Simulation summary

indium mononitride (InN) in P6_3mc, (0001) intrinsic stacking fault with ...ABABCBCB... stacking by r2SCAN -> normal displacement across the fault (positive for expansion) 0.02 angstrom, electron potential energy discontinuity at the fault, positive if higher on the cation-face side -0.099 eV
WS2 (2H polytype, P63/mmc) containing 5.7×10²⁰ Br atoms per cm³ on 1.56% of its S lattice sites, layered bulk, periodic dopants (q = 0), undoped r2SCAN+rVV10 cell, w/o SOC by r2SCAN on r2SCAN+rVV10 geometries (remark: the same calculation in HSE06 missed its lab check) -> calculated ΔE_g on doping (host-like band edges) -0.073 eV